Calculated properties

r²SCAN predicts that TaTi2Fe3Co3Si3 (space group #44) has a mean Ta–neighbor distance (8 nearest neighbors) of 2.496 Å. r²SCAN gives V3Ni2 (space group #139) (-1% [001] uniaxial strain) a near-Fermi-level density of states (DOS, window half-width ≈ 0.2 eV) of 0.890 states/eV per atom, an energy relative to the unstrained structure of 1.182 meV/atom and a σ (uniaxial, tension positive) of -3.110 GPa. GGA-PBEsol predicts that TiPdCuAu (space group I-4m2) has a mean atomic volume of 14.5 Å3/atom. r²SCAN gives IrCu5 (space group R32) a mean atomic volume of 12.1 Å3/atom. GGA-PBEsol gives Sc2ZrGa (space group #123) (remark: doubtful) a Drude plasma frequency for light polarized along c of 2.989 eV. GGA-PBEsol gives LiZrIrPb (space group #216) a mean atomic volume of 17.2 Å3/atom. r2SCAN+rVV10 gives 1T-hafnium disulphide (space group #164) (under 2 GPa pressure) a mean atomic volume of 21.2 Å3/atom. PET-MAD-S 1.6 (machine-learned potential) predicts that HgZnS2 (space group #33) (-1% isotropic strain within the (001) plane) has an energy relative to the unstrained structure of 1.569 meV/atom and a half-trace of the in-plane stress tensor (compression negative) of -1.131 GPa. HSE06+BSE gives double perovskite Ba2ScTaO6 an electron–hole binding energy of the lowest direct excitonic state of 0.479 eV and a n_BSE(589 nm) of 2.265. HSE06 gives Ba3La (space group #225) a ΔE_f of 0.16 eV/atom. HSE06 gives Sc3Ti3Ru2Al4 (space group #139) a mean atomic volume of 16.6 Å3/atom. Stillinger-Weber (force field) gives Cd2Zn3S2Te3 (space group R3m) (+0.8% biaxial strain in the (0001) plane) (remark: without LO-TO splitting) a highest-frequency Γ mode without LO–TO splitting of 414 cm-1.